Simulation summary

Compound	System	Method	Remark	Result
conversion of adsorbed NH2 and adsorbed oxygen into adsorbed NH and adsorbed OH on Al/Ru-terminated RuAl(110)	-	harmonic transition-state theory on rev-vdW-DF2	this method missed its lab check on barriers	200 °C forward rate constant per site at unit coverages, log10(k/s⁻¹) 4.0; 300 °C forward rate constant per site at unit coverages, log10(k/s⁻¹) 5.6; 400 °C forward rate constant per site at unit coverages, log10(k/s⁻¹) 6.7; log₁₀(k_−1/s⁻¹), reverse step, per site with θ = 1 for each reacting adsorbate, T = 300 °C 5.0
the reaction CH4* → CH3* + H* on Al-terminated D023-ZrAl3(110)	-	harmonic transition-state theory on r2SCAN+rVV10//rev-vdW-DF2	the same calculation in rev-vdW-DF2 missed its lab check on barriers	log10 of the forward rate coefficient in s⁻¹ at 200 °C -2.7; log10 of the forward rate coefficient in s⁻¹ at 300 °C -0.4; log10 of the forward rate coefficient in s⁻¹ at 400 °C 1.3; log₁₀(k_−1/s⁻¹), reverse step, per site with θ = 1 for each reacting adsorbate, T = 300 °C 1.8; log10 of the reaction probability per incident gas molecule at 300 °C -11.8
dissociation of adsorbed SiI into adsorbed I and Si on Si-terminated HfSi(210), lattice axes ordered b < c < a	-	harmonic transition-state theory on r2SCAN+rVV10//rev-vdW-DF2	the same calculation in rev-vdW-DF2 missed its lab check on barriers	log10 of the forward rate coefficient in s⁻¹ at 200 °C 11.5; log10 of the forward rate coefficient in s⁻¹ at 300 °C 11.7; log10 of the forward rate coefficient in s⁻¹ at 400 °C 11.8; log₁₀(k_−1/s⁻¹), reverse step, per site with θ = 1 for each reacting adsorbate, T = 300 °C 7.5
transfer of one chlorine atom from SiH2Cl2* to the surface, leaving SiH2Cl*, on CoSi(100) (Co/Si-terminated, 3.4 preadsorbed CO/nm²)	in-plane cell area 1.17 nm²	harmonic transition-state theory on optB88-vdW//rev-vdW-DF2	the same calculation in rev-vdW-DF2 missed its lab check on clean surfaces' barriers; the barrier may be too high, as the path starts above the reactants' lowest state	log10 of the forward rate coefficient in s⁻¹ at 200 °C 5.4; log10 of the forward rate coefficient in s⁻¹ at 300 °C 6.7; log10 of the forward rate coefficient in s⁻¹ at 400 °C 7.6; log₁₀(k_−1/s⁻¹), reverse step, per site with θ = 1 for each reacting adsorbate, T = 300 °C 5.6; log10 of the unblocked reaction probability per gas-surface encounter at 300 °C (no blocking by the layer) 0.0
CHNH2(ads) → CNH2(ads) + H(ads) on Al/Cu-terminated η2-CuAl(001) in the b < c < a axis setting	-	harmonic transition-state theory on optB88-vdW//rev-vdW-DF2	the same calculation in rev-vdW-DF2 missed its lab check on barriers	log10 of the forward rate coefficient in s⁻¹ at 200 °C -0.6; log10 of the forward rate coefficient in s⁻¹ at 300 °C 2.0; log10 of the forward rate coefficient in s⁻¹ at 400 °C 3.8; log₁₀(k_−1/s⁻¹), reverse step, per site with θ = 1 for each reacting adsorbate, T = 300 °C 8.6
reaction H2* → 2 H* on Si-terminated NiSi2(111) precovered with 7.8 H per nm²	in-plane cell area 1.15 nm²	harmonic transition-state theory on r2SCAN+rVV10//rev-vdW-DF2	the same calculation in rev-vdW-DF2 missed its lab check on clean surfaces' barriers; DFT didn't follow the whole path	log10 of the forward rate coefficient in s⁻¹ at 200 °C -0.2; log10 of the forward rate coefficient in s⁻¹ at 300 °C 1.5; log10 of the forward rate coefficient in s⁻¹ at 400 °C 2.7; log₁₀(k_−1/s⁻¹), reverse step, per site with θ = 1 for each reacting adsorbate, T = 300 °C 5.4; log10 of the unblocked reaction probability per gas-surface encounter at 300 °C (no blocking by the layer) -10.1
the reaction SiH3Cl* → SiH2Cl* + H* on Si-terminated CoSi2(111) precovered with 9.9 Cl per nm²	1.12 nm² cell	harmonic transition-state theory on r2SCAN+rVV10//rev-vdW-DF2	the same calculation in rev-vdW-DF2 missed its lab check on clean surfaces' barriers; the surface itself rearranges; the layer has a lower arrangement that the search missed; the layer rearranges into a higher form than its reference, and a lower one may exist; may include a further rebuilding of the surface; DFT didn't follow the whole path	log10 of the forward rate coefficient in s⁻¹ at 200 °C -10.0; log10 of the forward rate coefficient in s⁻¹ at 300 °C -6.3; log10 of the forward rate coefficient in s⁻¹ at 400 °C -3.7
the reaction Mo(CH2CHCH2)Cp(CO)2* → Mo(CH2CCH2)Cp(CO)2* + H* on Mo(321) precovered with 1.8 (Cp) per nm²	1.67 nm² cell	harmonic transition-state theory on RPBE//rev-vdW-DF2	an adsorbate's ring lies on the surface, and has nearly left its metal; it may split as it lands; may be too fast, as any rise to the separated fragments isn't counted	log10 of the forward rate coefficient in s⁻¹ at 200 °C 3.8; log10 of the forward rate coefficient in s⁻¹ at 300 °C 5.5; log10 of the forward rate coefficient in s⁻¹ at 400 °C 6.8
dissociation step *Ru(PF3)5 → *Ru(PF3)4 + *PF3 on O/Ru(0001) with 5.0 O atoms per nm² already on the surface	in-plane cell area 1.59 nm²	harmonic transition-state theory on r2SCAN+rVV10//rev-vdW-DF2	the same calculation in rev-vdW-DF2 missed its lab check on clean surfaces' barriers; the barrier may be too high, as the path starts above the reactants' lowest state; may be too fast, as any rise to the separated fragments isn't counted; further bonds break past the saddle	log10 of the forward rate coefficient in s⁻¹ at 200 °C -2.4; log10 of the forward rate coefficient in s⁻¹ at 300 °C 0.2; log10 of the forward rate coefficient in s⁻¹ at 400 °C 2.0; log10 of the unblocked reaction probability per gas-surface encounter at 300 °C (no blocking by the layer) -9.6
MoO2Br* → MoO2* + Br* on the Mo/Si-terminated (110) surface of tetragonal MoSi2	-	harmonic transition-state theory on rev-vdW-DF2	this method missed its lab check on barriers; no saddle, and the path may rise further	log10 of the forward rate coefficient in s⁻¹ at 200 °C 10.6; log10 of the forward rate coefficient in s⁻¹ at 300 °C 10.9; log10 of the forward rate coefficient in s⁻¹ at 400 °C 11.1; log₁₀(k_−1/s⁻¹), reverse step, per site with θ = 1 for each reacting adsorbate, T = 300 °C 11.3
the reaction HCN* → CH* + N* on Si-terminated TaSi2(10-12) precovered with 7.9 Si per nm²	1.53 nm² cell	harmonic transition-state theory on rev-vdW-DF2	this method missed its lab check on clean surfaces' barriers	log10 of the forward rate coefficient in s⁻¹ at 200 °C 1.7; log10 of the forward rate coefficient in s⁻¹ at 300 °C 3.7; log10 of the forward rate coefficient in s⁻¹ at 400 °C 5.1; log10 of the reaction probability per incident gas molecule at 300 °C -0.8
reaction Ir(EtCp)(CO)2* + O* → Ir(CO)2* + cyclo[C(CH2CH3)(O)CHCHCHCH]* on Ir(111)	-	harmonic transition-state theory on RPBE//rev-vdW-DF2	an adsorbate's ring lies on the surface, and has nearly left its metal; the saddle is only one stage's, and another may be higher; a lower path, on which other bonds change too, may exist; a much lower path may exist; DFT didn't follow the whole path	200 °C forward rate constant per site at unit coverages, log10(k/s⁻¹) -2.3; 300 °C forward rate constant per site at unit coverages, log10(k/s⁻¹) 0.5; 400 °C forward rate constant per site at unit coverages, log10(k/s⁻¹) 2.4
transfer of one chlorine atom from CoCl2* to the surface, leaving CoCl*, on CoAl(110) (Al/Co-terminated, 6.6 preadsorbed CH3/nm²)	in-plane cell area 0.91 nm²	harmonic transition-state theory on rev-vdW-DF2	this method missed its lab check on clean surfaces' barriers; the layer rearranges into a higher form than its reference, and a lower one may exist	log10 of the forward rate coefficient in s⁻¹ at 200 °C 5.8; log10 of the forward rate coefficient in s⁻¹ at 300 °C 7.0; log10 of the forward rate coefficient in s⁻¹ at 400 °C 7.8
reaction Ni(PF3)4* → Ni(PF3)3* + PF3* on the Al/Ni termination of NiAl(110) precovered by C2H5 at 4.9 per nm²	in-plane cell area 1.64 nm²	harmonic transition-state theory on rev-vdW-DF2	this method missed its lab check on clean surfaces' barriers; no saddle was found on the path; may be too fast, as any rise to the separated fragments isn't counted	log10 of the forward rate coefficient in s⁻¹ at 200 °C 0.2; log10 of the forward rate coefficient in s⁻¹ at 300 °C 2.9; log10 of the forward rate coefficient in s⁻¹ at 400 °C 4.9; log10 of the unblocked reaction probability per gas-surface encounter at 300 °C (no blocking by the layer) -10.4
SiH3Cl* → SiH3* + Cl* over Si-terminated tetragonal WSi2(112) in the presence of 4.8 CH3 per nm²	in-plane cell area 1.24 nm²	harmonic transition-state theory on optB88-vdW//rev-vdW-DF2	the same calculation in rev-vdW-DF2 missed its lab check on clean surfaces' barriers; the barrier may be too high, as the path starts above the reactants' lowest state; the surface itself rearranges; the layer rearranges into a higher form than its reference, and a lower one may exist; DFT didn't follow the whole path	log10 of the forward rate coefficient in s⁻¹ at 200 °C -4.5; log10 of the forward rate coefficient in s⁻¹ at 300 °C -1.7; log10 of the forward rate coefficient in s⁻¹ at 400 °C 0.3; log₁₀(k_−1/s⁻¹), reverse step, per site with θ = 1 for each reacting adsorbate, T = 300 °C 3.1; log10 of the unblocked reaction probability per gas-surface encounter at 300 °C (no blocking by the layer) -14.7
HCOOH* → HCOO* + H* on Rh(111) with 2.5 Me-amd per nm²	1.57 nm² cell, Me-amd: N,N'-dimethylacetamidinate	harmonic transition-state theory on r2SCAN+rVV10//rev-vdW-DF2	the same calculation in rev-vdW-DF2 missed its lab check on clean surfaces' barriers; the slab's lower magnetic state isn't used	log10 of the forward rate coefficient in s⁻¹ at 200 °C 10.1; log10 of the forward rate coefficient in s⁻¹ at 300 °C 10.5; log10 of the forward rate coefficient in s⁻¹ at 400 °C 10.7; log₁₀(k_−1/s⁻¹), reverse step, per site with θ = 1 for each reacting adsorbate, T = 300 °C 4.0